CH3CC(ads) → CH2CC(ads) + H(ads) on Si-terminated Mo5Si3(110) was studied in RPBE//rev-vdW-DF2 (remark: not checked against measurements), where its reaction energy E_rxn, non-interacting separate adsorbates equals 0.53 eV.
the transition state of the gas-phase ligand exchange Rh(acac)(cod) + AlI3 → Rh(cod)I + Al(acac)I2 (singlet path, step 1 of 2; acac: acetylacetonate, cod: 1,5-cyclooctadiene) was studied in ωB97X-D3(BJ), where its imag. freq. (abs. value) equals 108 cm-1, its r_C–Al (extra reactant–reactant bond) equals 2.27 angstrom, its Mayer bond index of the additional C–Al bond joining the two reactants equals 0.47 and its Hirshfeld fragment charge (first reactant) equals 0.29 e.
Within r²SCAN+rVV10, the band of the bend of OH bonded to Si (mixed with the Si-O stretch of OH bonded to Si; motion of the slab's own bonds; 2 modes per cell) at the reacting site before the step O-H* + SiMe3(NEt2) → O-SiMe2(NEt2)* + CH4 on OH-terminated α-cristobalite SiO2(101) with 4.9 single Si-OH groups per nm² (1.6 nm² supercell) is found to have a band composition (share of the assigned motion) of 62 %.
the aqueous conversion of [Pb(SO4)2(H2O)3]²⁻ (roughly square pyramidal, singlet, ligand bound by 2 sulfuryl O) to [Pb(SO4)2(H2O)2]²⁻ (seesaw, singlet, ligand bound by 2 sulfuryl O) (balanced by liquid water; ligand, in any protonation state: sulfate) was studied in LC-ωPBE-D3(BJ)/SMD//B3LYP-D4 with no outer waters (remark: not checked against measurements), where its standard Gibbs free energy change at 25 °C equals -17.6 kJ mol⁻¹.
O on N's site next to interstitial F in wurtzite GaN [P63mc] (charge 0, Cs symmetry) was studied in PBEsol at r²SCAN's lattice, where its minimum O-Ga bond distance at the defect in the 72-site cell with one k-point equals 1.870 angstrom and its minimum F-Ga bond distance at the defect in the 72-site cell with one k-point equals 1.920 angstrom.
Within rev-vdW-DF2, an ordered monolayer of the sulfonic acid C6H6O3S (R-SO3H → RSO3* + H*, R = phenyl, H* on a surface anion) on bare tetragonal SrTiO3(001), SrO-ended (2.2 molecules/nm², 2 per cell) (remark: not checked against measurements) is found to have a ΔE_rxn per molecule (vs uncoated surface + gas, negative if favourable) of -3.19 eV and a SAM formation energy per area vs the unfunctionalized surface and gas-phase precursor (favorable when negative) of -7.0 eV/nm².
Within ωB97X-D3(BJ), the reactant complex of the gas-phase protolysis SiH(N(CH3)2)3 + HCl → SiCl(N(CH3)2)3 + H2 (singlet spin state) is found to have an entropy difference ΔS vs. free reactants (298 K, 1 bar) of -134.4 J/(mol K), a r_N–H (extra reactant–reactant bond) of 1.60 angstrom, a Mayer bond index of the additional N–H bond joining the two reactants of 0.14 and a Hirshfeld fragment charge (first reactant) of 0.16 e.
An O atom (bonded to 2 Ga and 1 Zn; 2.95 Å from the defect) at an O vacancy holding one H (charge +1; as H on metal; the missing O was bonded to 2 Ga and 2 Zn; nearest metals Zn at 1.9 Å, Ga at 1.9 Å, Zn at 2.4 Å, Ga at 2.4 Å and Zn at 3.4 Å) in non-crystalline Ga-Zn oxide of metal composition Ga:Zn = 2:1 was studied in r²SCAN (remark: not checked against measurements; a learned potential made the glass; without the cell's charged background, about 0.2 eV higher per unit of positive charge; with the core hole its sign may differ), where its initial-state O 1s core-level binding energy shift relative to the O average in the defect-free film equals 0.54 eV and its initial-state O 1s core-level shift (CLS) from the same atom's binding energy in the pristine structure equals 0.28 eV.
a freestanding (110)-oriented rutile TiO2 (P42/mnm) film 6 cation layers thick (2×1 cell, bare, 2 Al and 1 V_O per 38 Å² cell with Al substituted for Ti, dopants in the outermost cation layer) was studied in PBEsol on r²SCAN+rVV10 geometries (remark: not checked against measurements), where its solution energy (taking up corundum and giving off rutile TiO2) equals 0.874 eV per Al and its doping-induced change in the vacuum level difference (dopant-side surface minus opposite surface) equals -0.39 eV.
Within HSE06 on r²SCAN geometries, an O atom (bonded to 4 In; 3.21 Å from the defect) at an O vacancy with one H 3.8 Å away (charge -1; as H on metal; the missing O was bonded to 3 In and 1 Zn; the metals nearest to the vacant site are Zn at 1.8 Å, In at 1.8 Å, In at 2.2 Å, Zn at 2.9 Å and In at 3.2 Å) in amorphous In-Zn oxide (In:Zn = 2:1) (remark: such values missed their lab check; a learned potential made the glass; it may ionize in a larger cell; metals trap two of the electrons, and in HSE06 such forms are almost never as stable as charge +1) is found to have a ¹⁷O C_Q of -2.29 MHz.
Within HSE06, silver at the titanium position in tetragonal barium titanate [P4mm] (remark: the perfect host is probably unstable at 0 K) is found to have a 0–0 transition energy for electron capture starting from charge state -2 of 1.76 eV, a lattice reorganization energy λ (e⁻ capture, initial q = -2) of 1.10 eV, a ⟨ħω⟩ (e⁻ capture, initial q = -2) of 82 meV, a lower bound to the Huang-Rhys S factor for electron capture at a centre in charge state -2 of 13.3 and a classical electron capture barrier for charge state -2 of 0.10 eV.
the transition-state structure for C diffusing into Al3Ta(110) (Al termination) (C coverage 1.4 atoms/nm², between the most stable surface site and the most stable subsurface site up to 2.15 Å deep) was studied in rev-vdW-DF2, where its C local-mode frequency, lower of two normal to the migration path, host frozen equals 441 cm-1 and its ν_⊥(C) (higher of two modes perpendicular to the path, fixed host) equals 689 cm-1.
Pt on Al's site in wurtzite AlN [P63mc] (net spin 2 μB at charge -1 and 1 μB at charge -2) was studied in HSE06, where its ΔQ in the one-dimensional configuration coordinate diagram (-1/-2) equals 4.95 amu^½ Å and its largest atomic displacement between the -1 and -2 charge states equals 0.33 angstrom.
Within r²SCAN with HSE06 band edges, an aluminum interstitial defect in zirconium silicate [I4_1/amd] (dopant-favourable growth limit, μ_Al − μ_Al(elemental) = -1.3 eV) (remark: a lower state may be missing; an unsure finite-size correction; not checked against measurements) is found to have a defect formation energy of the +3 charge state for E_F at the valence band edge of -8.52 eV and an energy of defect formation with the Fermi level at the gap centre of 1.15 eV.
Within ωB97M-V//r²SCAN+rVV10, the reaction H(g) + F* → HF(g) (abstraction by a radical) at a surface Si atom at a step's edge on 4H-SiC(000-1) with single-bilayer steps and hydrogen passivation everywhere but the reaction site (next to an H-covered Si atom, in-plane cell area 2.62 nm²) (remark: r2SCAN+rVV10 missed its lab check on barriers) is found to have a forward reaction barrier from the adsorbed state of 1.76 eV, a TS energy vs. separated reactants of 1.79 eV, a reverse barrier from the adsorbed products of 1.24 eV and an overall energy barrier including desorption (largest rise from any state to a later one) of 1.79 eV.
Within PBEsol + SOC + Landauer transport, Ag in the Σ = 5 (310) symmetric tilt boundary of fcc Ir, tilt axis [001] (substitutional at Ir site, 4.28 solute atoms/nm²) (remark: the same calculation in r2SCAN missed its lab check on pure metals' clean boundaries; the solute changed the boundary's structure; may not be converged) is found to have a solute-induced increase in specific grain boundary resistance of -0.006 fΩ m², a RA of 0.820 fΩ m², a ⟨R⟩, average electron reflection probability of 61.5 % and an area-normalized Landauer conductance of 0.7502 ×10¹⁵ S/m².
the second transition state in the aqueous oxidation of the Si-Si bond of Si(OSiH3)(SiH3)(OH)-SiH3 (a cluster model of silicon with oxygen) by peracetic acid (3 further explicit waters, etchant at 1 mol/L, multistep oxidation; at this point: Si-O forms, Si-Si breaks and O-O breaks) was studied in B3LYP-D4/C-PCM, where its length of the Si–Si bond to the leaving group equals 2.428 angstrom and its unsigned wavenumber of the imaginary mode equals 437 cm-1.
Within one-shot HSE06 on r²SCAN+rVV10 orbitals and geometries, an isolated slab with 6 metal-atom layers built from bulk ferroelectric Pca21 ZrO2 in the (100) orientation (polar c direction, nothing adsorbed, each 51 Å² 1×2 cell with 1 O vacancy and 2 Lu in place of Zr, Lu in the top cation plane) (remark: the same calculation in r2SCAN+rVV10 missed its lab check; the doped film is only metastable; the doped film is only metastable with the dopants in the middle; includes a rearrangement of a face with the dopants in the middle) is found to have an E(Lu at site) − E(Lu at mid-film), negative if favorable of -0.254 eV per Lu.
Interstitial F in Al8SbAs7 [F-43m] (an ordered alloy) was studied in DD-RSH-CAM (remark: a lower state may be missing; may be too deep; a less sure level; this method missed its lab check), where its transition level ε(1+/0) measured from the VBM equals 0.19 eV, its transition level ε(1+/0) measured down from the CBM equals 1.60 eV, its transition level ε(0/1-) measured from the VBM equals 0.46 eV and its transition level ε(0/1-) measured down from the CBM equals 1.33 eV.
Antisite aluminum on the arsenic sublattice in aluminum arsenide (overall spin moment 1 μB when the defect charge is -1, 0 μB when it is -2) was studied in HSE06, where its transition level ε(1-/2-) measured from the VBM equals 1.59 eV and its transition level ε(1-/2-) measured down from the CBM equals 0.49 eV.
Within a collision-limit estimate on ωB97M-V//PBE0-D3(BJ) with Lindemann falloff, the gas-phase reaction CH3C(CH3)NCHCH2 → CH3C(CH2)NCHCH2 + H (remark: not checked against measurements) is found to have a log10(k_max / s⁻¹) at 300 °C in 100 Pa N2, with k_max an upper bound on the rate constant of -16.3.
Within optB88-vdW//rev-vdW-DF2, the H adatom on F-precovered, Si-terminated NbSi2(10-12) (7.8 F/nm²) (1.53 nm² surface supercell) (remark: the same calculation in rev-vdW-DF2 missed its lab check on clean surfaces; the surface itself rearranges; the layer has a lower arrangement that the search missed) is found to have a ΔE_form, H2(g) reference of -0.27 eV and an E_ads − E_ads(clean surface), positive if weaker of 0.15 eV.
the gas-phase reaction of MoF5 with (CH3)2NNH2 to form Mo(CH3N(CH3)NH)F4 by proton transfer and HF elimination was studied in r²SCAN-D4//ωB97X-D3(BJ) (remark: the same calculation in ωB97M-V missed its lab check on activation energies; the saddle lies below the separated products), where its enthalpy barrier at 298 K with respect to the free reactants on the doublet potential energy surface equals -81.2 kJ mol⁻¹.
HCOOH adsorbed on Mo(110) with a precoverage of 1.7 (CH3)3CN nm⁻² (1.75 nm² surface supercell) was studied in rev-vdW-DF2, where its adsorbate net charge from Bader charge analysis equals -1.03 e, its ΔΦ_ads equals -0.16 eV and its highest harmonic wavenumber of the adsorbate equals 3479 cm-1.